r²SCAN+rVV10 gives Ba7BiSe5 (Cmcm, no. 63) a N(EF) of 0.13 per eV per atom.

r2SCAN meta-GGA gives FeCo2InC (P4/mmm) a N(EF) of 0.58 per eV per atom.

r2SCAN meta-GGA predicts that V3WMo4 (P4/mmm) has a N(EF) of 0.53 per eV per atom.

r2SCAN meta-GGA gives TaCoRh (P63/mmc) a N(EF) of 0.48 per eV per atom.

r2SCAN meta-GGA predicts that La2GeSi (Cmc2_1, no. 36) has a N(EF) of 0.66 per eV per atom.

r2SCAN meta-GGA gives TiV2Rh (F-43m, no. 216) a N(EF) of 0.60 per eV per atom.

r2SCAN meta-GGA gives La3Pt2Ga9 (Immm, no. 71) a N(EF) of 0.34 per eV per atom.

r2SCAN meta-GGA predicts that Sc4HfRu5 (P4/mmm, no. 123) has a N(EF) of 0.59 per eV per atom.

r2SCAN meta-GGA gives Mg6NiPd5 (Cmmm) a N(EF) of 0.33 per eV per atom.

r2SCAN meta-GGA predicts that SrPdGa4 (Pmma, no. 51) has a N(EF) of 0.28 per eV per atom.

r2SCAN meta-GGA predicts that V2Ni8Pt (C2/m, no. 12) has a N(EF) of 0.95 per eV per atom.

r2SCAN meta-GGA predicts that Ca2Cu3AuAs4 (P-4m2, no. 115) has a N(EF) of 0.32 per eV per atom.